First-principles data

At the LAK on r2SCAN geometries level, an O atom (bonded to 2 Ga and 1 Zn; 3.86 Å from the defect) at an O vacancy (charge 0; the missing O was bonded to 1 Ga and 2 Zn; nearest metals Zn at 1.8 Å, Zn at 2.4 Å, Ga at 3.5 Å, Zn at 3.6 Å and Zn at 3.6 Å) in am-InGaZnO₄ (remark: such values missed their lab check; a learned potential made the glass; it may ionize in a larger cell; includes a lasting rearrangement of the glass) shows a ¹⁷O C_Q of 4.81 MHz.
According to HSE06 on r2SCAN+rVV10 geometries, wz-AlN:Mg,Ta with 16.7% Mg and 8.33% Ta as percentages of all cation sites ((0001) film at +2% biaxial strain, one quasi-random Al36Mg8Ta4N48 cell, uniform polarization reversal through the layered hexagonal structure) (remark: not checked against measurements) has a polarization reversal barrier of 184.0 meV per formula unit.
According to BEEF-vdW on rev-vdW-DF2 geometries, an ordered monolayer of the silanetriol C10H7F17O3Si (O-H* + R-Si(OH)3 → O-Si(OH)2R* + H2O, R = 1H,1H,2H,2H-perfluorodecyl) on β-Si₃N₄(0001) surface with 6.0 OH/nm² and 6.0 NH/nm² (2 molecules per nm², 1 per cell) (remark: not checked against measurements; the silanes aren't cross-linked) has a ΔE_rxn per molecule (vs uncoated surface + gas, negative if favourable) of -1.31 eV.
At the optB88-vdW//rev-vdW-DF2 level, the dissociation of adsorbed SiI₂N(C(CH₃)(NCH(CH₃)₂))(CH(CH₃)₂) into adsorbed iPr-amd and adsorbed SiI₂ on Co/Si-terminated CoSi(100) (iPr-amd: N,N'-diisopropylacetamidinate) (remark: the same calculation in rev-vdW-DF2 missed its lab check; the barrier may be too low, as DFT didn't follow the whole path) shows a forward barrier Ea,fwd, referenced to the adsorbed reactant of 0.33 eV.